{"compound": "PdTeS", "space_group": "Pc", "method": "HSE06", "calculated minimum direct band gap [eV]": 1.01}